| formula | symmetry | case | functional | remark | result |
|---|---|---|---|---|---|
| Ba3Ga2Ge2 | Immm | (010) surface, 12.4 Å film | DFT (PBEsol) | - | E_vac − EF 3.2 eV |
| TaSiP | #129 | - | DFT (PBEsol) | - | C33 432.9 GPa; C44 79.85 GPa; Poisson's ratio (Voigt–Reuss–Hill average) 0.254; polycrystalline longitudinal elastic wave velocity vl 6.151 km/s; transverse elastic wave velocity in the polycrystal 3.533 km/s; elastic Debye temperature θD 475.7 K |
| Ag-Zn compound Ag4Zn | #12 | Pt_Ag center, substituted fraction x = 1/24 | DFT (PBEsol) | - | mean density of states in a window of roughly ±0.4 eV centred on EF 0.276 states/eV per atom |
| Sc3Fe2Co7 | R-3m | - | DFT (PBEsol) | - | unit cell dimension a 4.789 Å; unit-cell edge length c 23.21 Å |
| Zr3NbPd2 | P4/mmm | - | PET-OMat-S (machine-learned potential) | - | formation enthalpy -0.4 eV per atom |
| iron cobalt germanide (Fe3Co4Ge) | #123 | - | PBEsol+DMFT | - | largest long-lived d-shell local moment in the paramagnetic state 2.549 μB; largest instantaneous d-electron local moment 2.767 μB |
| AuCuIn2Sn4 | P3m1 | neutral Sn-on-Cu antisite, 32-atom cell | HSE06 hybrid DFT | - | mean density of states in a window of roughly ±0.4 eV centred on EF 0.360 states/eV per atom |
| barium hafnium zirconium oxide (Ba3HfZrO7) | #63 | - | DFT (PBEsol) | - | mean atomic volume 16 Å^3/atom |
| magnesium rhodium bismuth oxide (Mg2RhBiO6) | #146 | neutral Mg_i center, supercell size: 40 atoms, reference: pure elements | MACE-MPA-0 (machine-learned potential) | - | ΔEf -3.7 eV |
| KAgC2 | P4/mmm | - | r2SCAN meta-GGA | - | theoretical VBM–CBM gap 2.5 eV |
| Ti2NiAl | I4/mmm | - | DFT (PBEsol) | doubtful: it relaxed to a cell whose proportions differ from the given one's by over 8% | mean density of states in a window of roughly ±0.4 eV centred on EF 1.068 states/eV per atom |
| Ba3SiO5 (tribarium silicate) | #140 | Rh_Si center, substituted fraction x = 1/4 | HSE06 hybrid DFT | doubtful: it includes the strain energy of another functional's geometry | ΔE_sub 9.2 eV |
| yttrium zinc selenide (Y6ZnSe5) | #12 | - | DFT (PBEsol) | - | elastic Debye temperature θD 317.2 K |
| barium aluminum sulfide (BaAl4S7) | #31 | Se_S center (site 3 of 4), substituted fraction x = 1/14 | r2SCAN+rVV10 | - | theoretical largest spacing between adjacent energy levels near the Fermi level 3.319 eV; theoretical HOMO-LUMO energy gap ΔEHL 3.319 eV |
| manganese iron gallium carbide (Mn2FeGaC) | #10 | Ge_C center, substituted fraction x = 1/6 | HSE06 hybrid DFT | doubtful: it includes the strain energy of another functional's geometry | ΔE_sub 2.8 eV |
| barium indium telluride (BaIn2Te4) | #125 | (101)-oriented surface, 5.4 Å thick | vdW-DF3-opt2 | doubtful: it includes the strain energy of another functional's geometry | specific surface energy 0.3 J m⁻² |
| Bi2OS2 | #36 | - | MACE-MPA-0 (machine-learned potential) | doubtful: it relaxed to a cell whose proportions differ from the given one's by over 8% | formation enthalpy -0.7 eV per atom |
| (11-20)-oriented HfLaSbO6 surface | #149 | 5.4 Å thick | HSEsol | - | ionisation energy 7.8 eV |
| SnSb2Te4 | #166 | Pd_Sb center, substituted fraction x = 1/8 | PET-OMat-S (machine-learned potential) | doubtful: it includes the strain energy of another functional's geometry | ΔE_sub 0.3 eV |
| niobium vanadium nitride (Nb4VN5) | #187 | O_N center (site 2 of 3), substituted fraction x = 1/20 | r2SCAN meta-GGA | - | ΔE_sub -1.3 eV |
| (11-20)-oriented Al4InAsSb4 surface | #160 | 4.3 Å thick | DFT (PBEsol) | - | specific surface energy 0.5 J m⁻² |
| La4PdAg3 | P4/mmm | Li substituting for Ag (14-fold site), 1 in 12 | PET-OMAD-S (machine-learned potential) | - | ΔE_sub 0.6 eV |
| InSn3 | - | (0001) film, about 11 Å thick, with Ga for the outermost In | DFT-LDA | - | E_vac − EF 4.3 eV |
| Ba-Mg-Bi compound Ba2MgBi2 | #36 | (110)-oriented surface, 19.2 Å thick | MACE-MPA-0+D3(BJ) (machine-learned potential) | - | specific surface energy 0.8 J m⁻² |
| Bi5SbS3Te6 | #8 | freestanding sheet, 1 ML | r2SCAN+D3(BJ) | doubtful | electron affinity 4.4 eV |
| Sr-Pt-Cu-Ga compound SrPt2CuGa | #119 | (100)-oriented surface, 6.3 Å thick | HSE06 hybrid DFT | doubtful | E_vac − EF 3.6 eV |
| vanadium cobalt nickel silicide (V2Co3NiSi6) | #160 | neutral v_Co center (site 3 of 3), calculated in a cell of 36 atoms | BEEF-vdW | - | mean density of states in a window of roughly ±0.4 eV centred on EF 0.502 states/eV per atom |
| Ca-Ga-Al compound Ca3Ga4Al2 | #12 | (010)-oriented surface, 4.4 Å thick | r2SCAN+SOC | - | E_vac − EF 2.6 eV |
| Y3C | R-3m | - | HSE06 hybrid DFT | - | mean density of states in a window of roughly ±0.2 eV centred on EF 0.961 states/eV per atom; ⟨vF⟩ 2.133 10⁵ m/s |
| Nb-V-Fe compound NbV4Fe5 | #123 | Co_Fe center (14-fold site), substituted fraction x = 1/20 | r2SCAN meta-GGA | doubtful | unit cell dimension a 2.938 Å; unit-cell edge length c 15.05 Å; mean distance between the dopant and its 14 nearest neighbours 2.708 Å; relative change in mean atomic volume -0.590 % |
| iridium silver bismuth oxide (IrAgBi2O8) | #10 | Te_Bi center, substituted fraction x = 1/4 | HSE06 hybrid DFT | doubtful: it includes the strain energy of another functional's geometry | ΔE_sub -1.0 eV |
| rhombohedral lanthanum aluminum oxide | #167 | Br_O center, substituted fraction x = 1/24 | DFT (PBEsol) | - | unit cell dimension a 5.405 Å; unit-cell edge length c 13.30 Å; mean distance between the dopant and its 2 nearest neighbours 2.261 Å; relative change in mean atomic volume 4.678 % |